Compound, Case, Method, Remark, Result
amorphous oxide of In and Zn in the atomic ratio 5:1, "O atom (neighbours In at 2.12 Å (which has 5 O), In at 2.23 Å (6 O), In at 2.40 Å (6 O), In at 2.43 Å (6 O); 1.73 Å from the defect) at an O vacancy with one H 4.1 Å away (charge +1; as H on metal; the missing O was bonded to 4 In; the metals nearest to the vacant site are In at 2.2 Å, In at 2.3 Å, In at 2.5 Å, In at 2.7 Å and Zn at 2.9 Å)", r²SCAN, "not checked against measurements; a learned potential made the glass; without the cell's charged background, about 0.2 eV higher per unit of positive charge; with the core hole its sign may differ", initial-state O 1s binding-energy shift (relative to its element's mean in the defect-free film) 0.37 eV; initial-state O 1s binding-energy shift (relative to the same atom without the defect) 0.51 eV
"bare Si0.5Ge0.5(100) surface, buckled-dimer p(2×2) phase", "etch step (*Ge)(*GeCl)(*Si)SiCl → (*Ge)(*Si)SiCl2 + *Ge (Cl moving from its neighbour; once the site has reacted with 1 Cl2), in-plane cell area of 1.22 nm²", rev-vdW-DF2//r2SCAN+rVV10, not checked against measurements; one random arrangement of the alloy, reaction energy 0.92 eV
reaction Ti(CH3)2Cp2(g) + 2 SiH4(g) → TiSi2(s) + 4 C2H2(g) + 4 CH4(g), -, r2SCAN+rVV10//rev-vdW-DF2, "this method missed its lab check, putting depositions too far uphill", electronic reaction energy 4.86 eV; reaction free energy with each gas at 1 bar (200 °C) 1.30 eV; reaction free energy with each gas at 1 bar (300 °C) 0.54 eV; reaction free energy with each gas at 1 bar (400 °C) -0.21 eV
amorphous oxide of Ga and Zn in the atomic ratio 1:1, "O atom (bonded to 1 Ga and 2 Zn; to 1 Ga and 3 Zn without the defect; 2.10 Å from the defect) at interstitial H (charge +1; as a hydroxyl; nearest metals Ga at 2.4 Å, Zn at 2.6 Å, Zn at 2.9 Å, Ga at 3.2 Å and Zn at 3.2 Å)", r²SCAN, such values missed their lab check; a learned potential made the glass; includes a lasting rearrangement of the glass, quadrupole coupling C_Q of ¹⁷O -3.81 MHz; field-gradient asymmetry η 0.64